{"formula": "2H-MoTe2", "sg": "P63/mmc", "case": "neutral F interstitial, under +2% of biaxial strain in the (0001) plane, 24-atom cell", "xc": "rev-vdW-DF2", "maximum change in position of a host atom [Å]": 0.380}
{"formula": "BaSrSi₄", "sg": "C222₁", "case": "(110)-oriented surface, film thickness 6.7 Å", "xc": "PET-MAD-S 1.6+D3(BJ) (machine-learned potential)", "surface energy σ [J m-2]": 1.0}
{"formula": "W", "sg": "Im3̄m", "xc": "rev-vdW-DF2", "density of states within about 0.4 eV of the Fermi energy [states/eV per atom]": 0.500}
{"formula": "KMgAs", "sg": "P6₃mc", "case": "(112̄0)-oriented surface, film thickness 8.9 Å", "xc": "PBEsol", "mean NN distance [Å]": 2.802, "geometric slab thickness excluding atomic radii [Å]": 9.160, "shortest interatomic distance d_min [Å]": 2.543}